Computed values

CoRhAs in Pnma, orthorhombic by DFT-r2SCAN → modulus of rigidity (G) 63 GPa, Young's modulus of elasticity 172 GPa
La3MoO6 in R-3 by derived from displacements and Berry phases for the dielectric response (r2SCAN+U) → average frequency ω<sub>avg</sub> of the polar lattice vibrations 244 cm^-1